First-principles data

Formula; Space group; Method; Electronic DOS in a window of about ±0.4 eV centered on the Fermi energy [states/eV per atom]
AgGe₃La₂Ni₄; C222; PBEsol; 0.719